Simulation summary

crystal; space group; case; functional; remark; energy of formation [eV]
Mg₈Bi; I4/mmm; neutral V_Bi, supercell of 72 atoms, under magnesium-rich conditions; optB86b-vdW; doubtful: it includes the strain energy of another functional's geometry; 1.17